DFT-r2SCAN predicts that an O atom (bonded to 1 In, 1 Ga and 1 Zn; to 2 In, 1 Ga and 1 Zn without the defect; 3.89 Å from the defect) at an O vacancy holding one H (charge +1; as H on metal; the missing O was bonded to 2 In, 1 Ga and 1 Zn; nearest metals Ga at 1.6 Å, Zn at 2.0 Å, In at 2.2 Å, In at 2.6 Å and Zn at 3.3 Å) in a-InGaZnO4 (cooling rate 3 K/ps) (remark: not checked against measurements; a learned potential made the glass; without the cell's charged background, about 0.2 eV higher per unit of positive charge; with the core hole its sign may differ) has an initial-state ΔBE(O 1s) vs. the O mean in the defect-free film of -0.18 eV and an O 1s binding energy shift in the initial-state approximation, relative to the same atom without the defect of -0.38 eV.